First-principles data

| Crystal | Case | Functional | Remark | Result |
|---|---|---|---|---|
| reaction Co(EtCp)2* → Co(cyclo[C(CHCH3)CHCHCHCH])(EtCp)* + H* on Si-terminated CoSi2(111) precovered with 2.7 N(CH3)2 per nm² | cell cross-section 1.49 nm^2 | rev-vdW-DF2 | this method missed its lab check on clean surfaces' barriers | intrinsic activation energy of the surface step, from the adsorbed reactant 1.18 eV; TS energy vs. gas-phase reactant -0.21 eV; TS energy shift, covered minus clean surface, gas-referenced 0.34 eV |
| conversion of surface-bound Rh(N,N′-dimethylacetamidinato)(CO)2 into Rh(CH3NC(CH3)NCH2)(CO)2* and an adsorbed H atom on a (111) rhodium surface with 10.2 coadsorbed Si atoms per nm² | 1.57 nm² cell, Me-amd: N,N'-dimethylacetamidinate | optB88-vdW//rev-vdW-DF2 | the same calculation in rev-vdW-DF2 missed its lab check on clean surfaces' barriers; the surface itself rearranges | intrinsic activation energy of the surface step, from the adsorbed reactant 1.40 eV |